## wurtzite AlN, carbon substitutional on nitrogen complexed with a zirconium substitutional on aluminum, charge -1, spin 1/2, about Cs symmetry, nucleus: Al with 4 N at 1.86 to 1.91 Å, 3.01 Å from the atom with the most spin
r2SCAN on HSE06 geometries results
quadrupole coupling eQVzz/h of ²⁷Al: -2.07 MHz
net spin on the atom (in its Voronoi cell): 0.018 electrons